- Sb₂SSeTe, neutral Te-site vacancy (V_Te) (6-fold site) in a sheet, 20-atom host supercell, chemical potentials taken from the elemental phases: MACE-MPA-0 (machine-learned potential) energy of formation 1.11 eV
- GaTaO4 (Pmc21): HSE06@PBE calculated smallest valence-to-conduction band gap at the same k-point 4.732 eV
- Al₂AsSb (Pmm2): PBEsol B_0 61 GPa
- GaIn₂AlAs₃P (Cm): PBEsol average volume per atom 24.7 Å³/atom
- Mg₂HgSeTe₂ (100) (Imm2), t_film = 4.5 Å: PBEsol+D3 E_vac − E_VBM 5.57 eV
- FeNi2 (I4/mmm), (110) surface, 3.6 Å film: PBE mean nearest-neighbor separation 2.420 Å, separation of the film's two opposite outermost atomic planes 1.790 Å, shortest interatomic distance 2.405 Å
- ZnMg₂O₃ (101̄0) (P3̄m1), t_film = 5.2 Å: PBEsol surface energy σ 2.33 J/m2
- Nb₃TaAs₄P₄ (Cm): LDA calculated E_gap 0.00 eV
- mercuric sulfide (101̄0) (P6₃mc), t_film = 7.2 Å: LDA conduction band minimum below the vacuum level 4.91 eV
- MgAgAs-type SnAuSc (110), t_film = 9.1 Å: vdW-DF-C09 electron work function 3.94 eV
- MoSeTe (P3̄m1), 2D sheet, 2-layer slab: rev-vdW-DF2 calculated E_gap 0.65 eV
- BiSbS3 (Cm), sheet, 2 layers: LDA calculated smallest valence-to-conduction band gap at the same k-point 0.661 eV